Computed values

CH$_{3}$O adsorbed on the (0001) surface of Ru precovered with 1.9 chd per nm², 1.59 nm² cell, chd: 1,3-cyclohexadiene by optB88-vdW//rev-vdW-DF2 (remark: the same calculation in rev-vdW-DF2 missed its lab check on clean surfaces; the clean surface's cell may differ in width) → adsorption energy penalty vs. the clean surface (positive = weaker binding) 0.14 eV
Rh(111) precovered with 6.4 CH$_{3}$/nm² and bearing adsorbed Rh(C$_{2}$H$_{4}$)$_{2}$(acac), 1.57 nm² cell, acac: acetylacetonate by RPBE//rev-vdW-DF2 (remark: the same calculation in rev-vdW-DF2 missed its lab check on clean surfaces; it may split as it lands; it binds differently on the clean surface) → adsorption energy penalty vs. the clean surface (positive = weaker binding) 0.00 eV